We ran HSE06-D3(BJ)//r²SCAN+rVV10 on the reaction O-H* + BuCN → O-(BuCN·H)* (BuCN = pentanenitrile) on methylated amorphous SiO2 with 2.8 Si-CH3/nm² and 1.4 OH/nm² (model of SiOCH) (A = 1.45 nm² per cell) (remark: not checked against measurements; one patch of a glass that a learned potential made; the slab may have a lower form) and found that its ΔE_rxn (separated reactants → adsorbed products, surface annealed) is -0.83 eV.
We ran a collision-limit estimate on ωB97M-V//PBE0-D3(BJ) on the gas-phase reaction SiCl2(OH)2 → SiCl2(OH) + OH (remark: not checked against measurements) and found that its log₁₀ of the upper-bound high-pressure-limit rate coefficient in s⁻¹ at 200 °C is -42.2, its log₁₀ of the upper-bound high-pressure-limit rate coefficient in s⁻¹ at 300 °C is -31.6 and its log₁₀ of the upper-bound high-pressure-limit rate coefficient in s⁻¹ at 400 °C is -24.1.
We ran HSE06 on r²SCAN geometries on an O atom (bonded to 4 Zn; to 3 Zn without the defect; 3.47 Å from the defect) at interstitial H (charge +1; as a hydroxyl; nearest metals Zn at 2.5 Å, Zn at 2.5 Å, In at 2.7 Å, Ga at 2.9 Å and Zn at 3.0 Å) in In-Ga-Zn oxide (amorphous, 1:3:6 metal atomic ratio) (remark: such values missed their lab check; a learned potential made the glass; the structure isn't a minimum in HSE06) and found that its ¹⁷O quadrupolar coupling constant C_Q is 2.34 MHz.
We ran r2SCAN on an O atom (bonded to 2 In, 1 Ga and 1 Zn; 2.82 Å from the defect) at an O vacancy holding two H (charge +2; as one H on metal and a hydroxyl; the missing O was bonded to 2 Ga and 1 Zn; nearest metals Ga at 1.8 Å, Zn at 1.9 Å, Ga at 2.4 Å, In at 2.8 Å and Zn at 3.6 Å) in amorphous InGaZnO4 cooled from the melt at 270 K/ps (remark: not checked against measurements; a learned potential made the glass; includes a lasting rearrangement of the glass; without the cell's charged background, about 0.2 eV higher per unit of positive charge; with the core hole its sign may differ) and found that its O 1s BE shift (initial state only) vs. mean O BE of the defect-free film is 0.96 eV and its initial-state chemical shift of the O 1s XPS binding energy from the same atom's defect-free value is 0.73 eV.
We ran B2GP-PLYP-D3(BJ)//ωB97X-D3(BJ) on gaseous BOCl (name: chlorooxoboron) (remark: not checked against measurements) and found that its vertical IE is 12.85 eV, its IE_ad is 12.45 eV, its EA_adiab is 0.11 eV and its VDE of the anion is 1.76 eV.
We ran scalar-relativistic Hartree-Fock on the isolated neutral P–Lu diatomic system (lowest-energy spin-unrestricted solution found) (remark: unlike r2SCAN's) and found that its N↑ − N↓ at 1.2 Å separation is 0.00, its N↑ − N↓ at 1.5 Å separation is 2 and its N↑ − N↓ at 1.6 Å separation is 2.
We ran HSE06 on r²SCAN geometries on an In atom (bonded to 5 O; 2.57 Å from the defect) at an O vacancy holding two H (charge +2; as one H on metal and a hydroxyl; the missing O was bonded to 3 In; nearest metals In at 1.9 Å, In at 2.1 Å, In at 2.3 Å, In at 3.1 Å and Ga at 3.3 Å) in amorphous In-Ga-Zn oxide (In:Ga:Zn = 2:1:1) (remark: such values missed their lab check, which had only other elements; a learned potential made the glass) and found that its C_Q(¹¹⁵In) is 223 MHz.
We ran ωB97M(2)//PBE0-D3(BJ) on the gas-phase reaction SiMe(OMe)3 → Si(OMe)3 + Me and found that its DH_298 (bond dissociation enthalpy) is 412.1 kJ/mol.
We ran r²SCAN+rVV10 on an isolated slab with 8 metal-atom layers built from bulk P42/nmc HfO2 in the (112) orientation (nitrogen incorporated at both surfaces, 1 × (2 N replacing 3 O) per side in each 36 Å² surface cell, axes of the 3.6 × 3.6 × 5.2 Å cell) (remark: not checked against measurements; the film left that phase as it relaxed, and what it became depends on the search) and found that its average metal–oxygen bond distance for O bonded to 3 cations on the side with the higher vacuum level is 2.13 Å and its mean Bader charge qB of oxygen with 3 cation neighbours at the face where the vacuum level is higher is -1.33 e.
When the elementary step RuH(PF3)2* + * → RuH(PF3)* + PF3* on Al-terminated RuAl(100) is calculated with rev-vdW-DF2 (remark: this method puts whole depositions too far uphill; an adsorbate has partly split), the reaction energy with each species adsorbed separately is 0.36 eV.
We ran a collision-limit estimate on ωB97M(2)//PBE0-D3(BJ) on the gas-phase reaction V(NtBu)(OiPr)3 → V(NtBu)(OiPr)2 + OiPr (remark: not checked against measurements) and found that its log₁₀ of the upper-bound high-pressure-limit rate coefficient in s⁻¹ at 200 °C is -22.2, its log₁₀ of the upper-bound high-pressure-limit rate coefficient in s⁻¹ at 300 °C is -14.6 and its log₁₀ of the upper-bound high-pressure-limit rate coefficient in s⁻¹ at 400 °C is -9.3.
When a Zn atom (bonded to 4 O; 3.09 Å from the defect) at interstitial H (charge +1; as a hydroxyl; nearest metals Zn at 2.3 Å, Ga at 2.4 Å, Ga at 2.7 Å, Zn at 2.9 Å and Zn at 3.1 Å) in In-Ga-Zn oxide (amorphous, 1:1:2 metal atomic ratio) is calculated with r2SCAN (remark: not checked against measurements; a learned potential made the glass; includes a lasting rearrangement of the glass; without the cell's charged background, about 0.2 eV higher per unit of positive charge; with the core hole its sign may differ), the Zn 1s BE shift (initial state only) vs. mean Zn BE of the defect-free film is -0.11 eV and the initial-state chemical shift of the Zn 1s XPS binding energy from the same atom's defect-free value is 0.04 eV.
When an O atom (bonded to 4 In; 2.96 Å from the defect) at interstitial H (charge -1; as H on metal; nearest metals In at 1.8 Å, In at 1.9 Å, In at 3.2 Å, In at 3.3 Å and In at 3.4 Å) in amorphous In2O3 is calculated with HSE06 on r²SCAN geometries (remark: such values missed their lab check; a learned potential made the glass; usually not the lowest form at this charge; includes a lasting rearrangement of the glass), the ¹⁷O quadrupolar coupling constant C_Q is 2.71 MHz.
We ran B3LYP-D4/C-PCM on the first transition state in the aqueous oxidation of the Si-Si bond of SiH2(OH)-SiH2SiH3 (a cluster model of silicon) by H2O2 (3 further explicit waters, etchant at 1 mol/L, multistep oxidation; at this point: Si-O forms and H transfer) and found that its Si–Si distance to the leaving group is 2.372 Å, its imaginary-mode frequency νi (magnitude) is 276 cm-1, its interatomic distance r(Si-O) for the developing bond is 1.989 Å and its forming bond–leaving group bond angle is 85 °.
We ran HSE06 + transition-state theory with r²SCAN prefactors on interstitial hydrogen in amorphous gallium zinc oxide (Ga:Zn = 5:1) (average over sites) (remark: a learned potential made the glass; not checked against measurements) and found that its log10(k/s⁻¹) for the lowest-barrier M–H → hydroxyl conversion at 100 °C, q = -1 is -3.0, its log10(k/s⁻¹) for the lowest-barrier M–H → hydroxyl conversion at 250 °C, q = -1 is 1.7 and its log10(k/s⁻¹) for the lowest-barrier M–H → hydroxyl conversion at 400 °C, q = -1 is 4.3.
We ran r²SCAN on HSE06 geometries on substitutional Ga on the Sn site in rutile SnO2 (charge 0, spin 1/2, about C2v symmetry, nucleus: Sn with 6 O at 2.05 to 2.09 Å, 3.72 Å from the atom with the most spin, mean of 2 alike) and found that its site spin magnetisation (Voronoi-cell integration) is -0.001 electrons.
We ran scalar-relativistic Hartree-Fock on the isolated neutral He–Re diatomic system (lowest-energy spin-unrestricted solution found) (remark: unlike r2SCAN's) and found that its N↑ − N↓ at 0.5 Å separation is 3, its N↑ − N↓ at 0.6 Å separation is 3, its N↑ − N↓ at 0.7 Å separation is 3, its N↑ − N↓ at 0.8 Å separation is 3, its N↑ − N↓ at 0.9 Å separation is 3 and its N↑ − N↓ at 1.4 Å separation is 5.
We ran ωB97M-V//PBE0-D3(BJ) on the gas-phase reaction Ta(OEt)5 + NH3 → Ta(NH2)(OEt)4 + EtOH (remark: not checked against measurements; the saddle lies below the separated products; the barrier from the reactants' complex may be much higher) and found that its apparent enthalpy barrier of the single step at 298 K, relative to infinitely separated reactants is 12.3 kJ/mol, its Δ‡G (one step, 298 K, 1 bar, from separated reactants) is 60 kJ/mol, its Δ‡G (one step, 500 K, 1 bar, from separated reactants) is 93 kJ/mol and its Δ‡G (one step, 700 K, 1 bar, from separated reactants) is 125 kJ/mol.
We ran r²SCAN+rVV10 on TiO2 in the rutile structure with Hf occupying 1 of the Ti sites in 8 formula units (biaxially strained (110) film, ε = -2%, space group C2/m) (remark: not checked against measurements; for one orientation of the dopants) and found that its strain energy with respect to the stress-free structure is 42.3 meV per formula unit and its mean in-plane stress σ∥ (tension positive) is -11.7 GPa.
We ran LDA on r²SCAN geometries on the (0001) intrinsic stacking fault with ...ABABCBCB... stacking in Hf (P63/mmc, No. 194) (εxx = εyy = −2%, with x and y in the plane) (remark: not checked against measurements) and found that its fault energy per unit area is 198 mJ/m².
When the reaction Ru(C2H5)Cp(CO)2* → Ru(cyclo[CCHCHCHCH])(C2H5)(CO)2* + H* on Ru(0001) precovered with 3.8 NH per nm² (in-plane cell area 1.59 nm²) is calculated with optB88-vdW//rev-vdW-DF2 (remark: the same calculation in rev-vdW-DF2 missed its lab check on clean surfaces' barriers; the barrier may be too high, as the path starts above the reactants' lowest state), the activation energy from the adsorbed reactant is 0.65 eV, the ETS relative to the gas-phase reactant is -1.60 eV and the TS energy shift, covered minus clean surface, gas-referenced is 0.74 eV.
We ran ωB97M-V//ωB97X-D3(BJ) on the gas-phase dissociation GaF(OH) → GaF + OH (remark: not checked against measurements) and found that its bond cleavage energy at 0 K is 1.80 eV.
We ran ωB97M-V//ωB97X-D3(BJ) on the gas-phase silylation Rh(hfac)(CO)2 + Si2H6 → Rh(SiH3)(CO)2 + SiH3OC(CF3)(CHC(CF3)(O)) (hfac: hexafluoroacetylacetonate) (remark: not checked against measurements) and found that its 298 K enthalpy of the transition structure for elementary step 2 of 2 on the singlet PES relative to infinitely separated reactants is 76.3 kJ/mol.
When a shorted capacitor of polar (Pca21) Hf0.5Zr0.5O2 (001) between Mo(110) electrodes (8 cation planes thick, ordered alloy, bcc Mo strained to fit the film, abrupt single-domain model, polarization counted from cubic fluorite, with 1/2 F added for each outermost cation at its top interface, at the top electrode) is calculated with TASK on r²SCAN+rVV10 geometries (remark: the same calculation in r2SCAN+rVV10 missed its lab check; includes any change in the interface's bonding), the change in electron barrier height on polarisation reversal (pointing away from the electrode minus towards it) is -0.39 eV.